We ran phonons at Γ and the response to a field (r2SCAN+rVV10) on NaAsTe2 (R-3m) (temperature: 600, carriers: holes, doping: 19) and found that its zero-frequency dielectric constant ε(0) given to AMSET is 93.2 and its effective polar phonon frequency in energy units is 22 meV.

When CaSnTe2 (calcium tin telluride) (R-3m) (temperature: 300, carriers: holes, doping: 19) is calculated with phonons at Γ and the response to a field (r2SCAN+rVV10), the zero-frequency dielectric constant ε(0) given to AMSET is 38.4 and the effective polar phonon frequency in energy units is 18 meV.

We ran phonons at Γ and the response to a field (r2SCAN) on CsCu3O2 (cesium copper oxide) (P-3m1) (temperature: 300, bands: hse06, carriers: holes, doping: 19) and found that its zero-frequency dielectric constant ε(0) given to AMSET is 8.0 and its effective polar phonon frequency in energy units is 10 meV.

When SrH2 (P63/mmc) is calculated with phonons at Γ and the response to a field (r2SCAN+rVV10), the zero-frequency dielectric constant ε(0) given to AMSET is 20.5 and the effective polar phonon frequency in energy units is 106 meV.

We ran phonons at Γ and the response to a field (r2SCAN+rVV10) on TlScS2 (thallium scandium sulfide) (R-3m) (temperature: 600, bands: hse06, carriers: electrons, doping: 19) and found that its zero-frequency dielectric constant ε(0) given to AMSET is 27.1 and its effective polar phonon frequency in energy units is 30 meV.

When LuAgSe2 (lutetium silver selenide) (P-3m1) (temperature: 300, carriers: holes, doping: 19) is calculated with phonons at Γ and the response to a field (r2SCAN+rVV10), the zero-frequency dielectric constant ε(0) given to AMSET is 19.9 and the effective polar phonon frequency in energy units is 20 meV.

We ran phonons at Γ and the response to a field (r2SCAN) on Au3TaTe4 (gold tantalum telluride) (P-43m) (temperature: 300, bands: hse06, carriers: electrons, doping: 19) and found that its zero-frequency dielectric constant ε(0) given to AMSET is 10.2 and its effective polar phonon frequency in energy units is 9 meV.

When ZnAs2N4 (Fd-3m) (temperature: 300, bands: hse06, carriers: electrons, doping: 19) is calculated with phonons at Γ and the response to a field (r2SCAN), the zero-frequency dielectric constant ε(0) given to AMSET is 14.3 and the effective polar phonon frequency in energy units is 80 meV.

When calcite-type indium borate (R-3c) (temperature: 300, bands: hse06, carriers: holes, doping: 19) is calculated with phonons at Γ and the response to a field (r2SCAN), the zero-frequency dielectric constant ε(0) given to AMSET is 9.4 and the effective polar phonon frequency in energy units is 50 meV.

When CdZnGeS4 (I-4) is calculated with phonons at Γ and the response to a field (r2SCAN), the zero-frequency dielectric constant ε(0) given to AMSET is 9.0 and the effective polar phonon frequency in energy units is 31 meV.

We ran phonons at Γ and the response to a field (r2SCAN) on LiZn4GaO6 (lithium zinc gallium oxide) (C222) (temperature: 300, bands: hse06, carriers: electrons, doping: 19) and found that its zero-frequency dielectric constant ε(0) given to AMSET is 8.1 and its effective polar phonon frequency in energy units is 69 meV.

We ran phonons at Γ and the response to a field (r2SCAN) on c-hafnium(IV) nitride (temperature: 300, bands: hse06, carriers: electrons, doping: 19) and found that its zero-frequency dielectric constant ε(0) given to AMSET is 41.0 and its effective polar phonon frequency in energy units is 73 meV.

We ran phonons at Γ and the response to a field (PBEsol) on HoSI (Pmmn) and found that its zero-frequency dielectric constant ε(0) given to AMSET is 9.6 and its effective polar phonon frequency in energy units is 25 meV.

We ran phonons at Γ and the response to a field (r2SCAN) on K2TiWN4 (potassium titanium tungsten nitride) (I-4) (temperature: 300, bands: hse06, carriers: holes, doping: 19) and found that its zero-frequency dielectric constant ε(0) given to AMSET is 14.7 and its effective polar phonon frequency in energy units is 54 meV.

We ran phonons at Γ and the response to a field (PBEsol) on SmInSe2 (samarium indium selenide) (R-3m) (temperature: 300, carriers: holes, doping: 19) and found that its zero-frequency dielectric constant ε(0) given to AMSET is 28.5 and its effective polar phonon frequency in energy units is 19 meV.

We ran phonons at Γ and the response to a field (r2SCAN+rVV10) on CdBeGeSe4 (I-4) (temperature: 300, carriers: holes, doping: 19) and found that its zero-frequency dielectric constant ε(0) given to AMSET is 9.4 and its effective polar phonon frequency in energy units is 25 meV.

We ran phonons at Γ and the response to a field (r2SCAN) on Ag3TaTe4 (silver tantalum telluride) (P-43m) (temperature: 300, bands: hse06, carriers: electrons, doping: 19) and found that its zero-frequency dielectric constant ε(0) given to AMSET is 6.9 and its effective polar phonon frequency in energy units is 13 meV.

We ran phonons at Γ and the response to a field (r2SCAN+rVV10) on Ge2AsP3 (Pnma) (temperature: 300, bands: hse06, carriers: holes, doping: 19) and found that its zero-frequency dielectric constant ε(0) given to AMSET is 10.3 and its effective polar phonon frequency in energy units is 31 meV.

We ran phonons at Γ and the response to a field (r2SCAN) on ZnBe4S5 (zinc beryllium sulfide) (I-4) (temperature: 300, bands: hse06, carriers: holes, doping: 19) and found that its zero-frequency dielectric constant ε(0) given to AMSET is 7.5 and its effective polar phonon frequency in energy units is 62 meV.

When TaHS2 (P6_3/mmc) (temperature: 300, bands: hse06, carriers: holes, doping: 19) is calculated with phonons at Γ and the response to a field (r2SCAN+rVV10), the zero-frequency dielectric constant ε(0) given to AMSET is 9.5 and the effective polar phonon frequency in energy units is 48 meV.

We ran phonons at Γ and the response to a field (r2SCAN) on BaP8 (barium phosphide) (P-1) and found that its zero-frequency dielectric constant ε(0) given to AMSET is 12.4 and its effective polar phonon frequency in energy units is 16 meV.